Calculated properties

substrate-free HfO2 film 6 cation layers thick, cut parallel to the (001) plane of the monoclinic P21/c crystal, 2×1 cell, bare, doped with 1 Zr for Hf per 53 Å² cell, dopants in the second cation layer by one-shot HSE06 on r2SCAN+rVV10 orbitals and geometries (remark: the same calculation in r2SCAN+rVV10 missed its lab check) => segregation energy from the film's middle (negative if favorable) -0.008 eV per Zr
freestanding anatase-phase (I41/amd) TiO2 nanosheet with (101) faces and 6 cation layers, 2×1 cell, bare, doped with 1 Zr for Ti per 39 Å² cell, dopants in the second cation layer by one-shot HSE06 on r2SCAN+rVV10 orbitals and geometries (remark: the same calculation in r2SCAN+rVV10 missed its lab check) => segregation energy from the film's middle (negative if favorable) -0.054 eV per Zr